Computed values

Q: What does PBEsol give for rhombohedral Mo4CoGaSe7S (R3m)?
A: The ΔE_f is -0.46 eV/atom.

Q: What does PBEsol give for the hexagonal AlTiSiN (11-20) surface (P6_3mc) (4.2 Å thick film) (remark: doubtful: a label or description may not fit the structure that was computed)?
A: The E_vac − E_F is 3.97 eV.

Q: What does HSE06 give for a manganese dopant on a nickel site (site 2 of 4) in monoclinic Sc3Ni7P4 (C2/m) (1 out of 14) (remark: doubtful: the cells may be in different spin or electronic states, so their differences needn't come from the stated change)?
A: The substitutional energy is -0.06 eV.

Q: What does r²SCAN+rVV10 give for the triclinic Sr2CrN3 (001) surface (P-1) (18.1 Å thick film)?
A: The electron affinity is 2.29 eV.

Task: estimate the HSE06 result for the hexagonal Au3Ag2Sn3 (10-11) surface (P6_3/mcm) (11.2 Å thick film).
Answer: E_vac − E_F 4.43 eV

Task: estimate the PBEsol result for an indium dopant on a cadmium site (site 5 of 6) in trigonal Cd6S4SeTe (P3m1) (1 out of 18).
Answer: calculated energy of the lowest unoccupied state relative to the highest occupied state 0.000 eV

Task: estimate the HSE06 result for the hexagonal Mg3RhCu2In3 (10-10) surface (P-62m) (19.7 Å thick film).
Answer: electronic DOS in a window of about ±0.2 eV centered on the Fermi energy 0.339 states/eV per atom

Task: estimate the r2SCAN result for the (001) surface of Hf2Ta3 (C2/m) (5.8 Å film).
Answer: specific surface energy 2.36 J m-2